DFT results

gaseous WF2, name: tungsten difluoride
functional: B2GP-PLYP-D3(BJ)//ωB97X-D3(BJ)
remark: the singlet is spin-contaminated, so the true gap is probably about twice this; a ground state's spin is unsure
E(singlet) − E(triplet): 0.28 eV